DFT results

| Formula | Symmetry | Case | Theory | Remark | Result |
|---|---|---|---|---|---|
| cubic Cu | Fm-3m | substitutional W-F pair (both on Cu sites), 108-site supercell, 4.59 Å apart, on lattice sites 4.37 Å apart, sharing no host neighbours | RPBE on rescaled r²SCAN geometries | the same calculation in r2SCAN missed its lab check on indium's pairs in Cu and Ag | pair binding energy (positive when binding is favorable) 0.069 eV |
| amorphous Ga-Zn oxide (Ga:Zn = 1:2) | - | Zn atom (bonded to 4 O; 2.36 Å from the defect) at interstitial H (charge -1; as a hydroxyl; nearest metals Zn at 2.4 Å, Ga at 2.5 Å, Zn at 2.5 Å, Zn at 2.5 Å and Ga at 3.0 Å) | LAK on r²SCAN geometries | such values missed their lab check; a learned potential made the glass; metals trap two of the electrons, and in HSE06 such forms are almost never as stable as charge +1 | QCC C_Q for Zn-67 -29.2 MHz |
| Mn at the bcc Mo Σ5 (310)[001] symmetric tilt GB | - | on a Mo site at a distance of 1.2 Å from the grain boundary plane, 1 solute atom per 0.78 nm² of boundary | DFT-r2SCAN | this method missed its lab check | solute segregation energy, referenced to a substitutional site in bulk Mo (negative values favour segregation) -0.22 eV |
| N2H4 adsorbed on Ru(0001) precovered with 0.6 cymene per nm² | - | 1.59 nm² cell, cymene: p-cymene | RPBE//rev-vdW-DF2 | the same calculation in rev-vdW-DF2 missed its lab check on clean surfaces; the clean surface's cell may differ in width | change in adsorption energy relative to the clean surface (positive = weaker binding) 0.27 eV |